{"compound": "La2NiZnC", "space_group": "P4/mmm", "method": "PET-OMat-S (machine-learned potential)", "remark": "without LO-TO splitting", "ω_max(Γ) [cm-1]": 743}
{"compound": "RhNi₂Zn₃ intermetallic", "space_group": "P4/mmm", "method": "MACE-MPA-0 (machine-learned potential)", "remark": "without LO-TO splitting", "ω_max(Γ) [cm-1]": 206}
{"compound": "SnTe2", "space_group": "P-3m1", "method": "BEEF-vdW", "remark": "without LO-TO splitting", "ω_max(Γ) [cm-1]": 133}
{"compound": "lithium scandium gallium selenide (Li₂ScGaSe₄)", "space_group": "I4̄", "method": "GGA-PBEsol", "remark": "without LO-TO splitting", "ω_max(Γ) [cm-1]": 332}
{"compound": "RbSrH₂F", "space_group": "P4/mmm", "method": "LDA", "remark": "without LO-TO splitting", "ω_max(Γ) [cm-1]": 1192}
{"compound": "ordered Cs₁.₅Rb₀.₅Te", "space_group": "P4̄m2", "system": "-0.75% (001) biaxial strain", "method": "r²SCAN", "remark": "without LO-TO splitting", "ω_max(Γ) [cm-1]": 80}
{"compound": "CdZn3Se3Te", "space_group": "Pmm2", "method": "HISS+SOC", "remark": "without LO-TO splitting", "ω_max(Γ) [cm-1]": 229}
{"compound": "RhPt₃Zn₄ intermetallic", "space_group": "P4/mmm", "system": "strained +4.5% in shear between [100] and [001]", "method": "GGA-PBEsol", "remark": "without LO-TO splitting", "ω_max(Γ) [cm-1]": 246}
{"compound": "B2 RuAl", "system": "-4.5% strain along the [111] axis, no transverse cell relaxation", "method": "HSE06", "remark": "without LO-TO splitting", "ω_max(Γ) [cm-1]": 395}
{"compound": "Na₂SiN₂", "space_group": "C2/m", "method": "LDA", "remark": "without LO-TO splitting", "ω_max(Γ) [cm-1]": 1251}
{"compound": "AuInS2", "space_group": "P-4m2", "method": "SOGGA", "remark": "without LO-TO splitting", "ω_max(Γ) [cm-1]": 292}
{"compound": "Zr₂VFe₃ intermetallic", "space_group": "R3̄m", "system": "pressurized to 8 GPa", "method": "MACE-MPA-0 (machine-learned potential)", "remark": "without LO-TO splitting", "ω_max(Γ) [cm-1]": 309}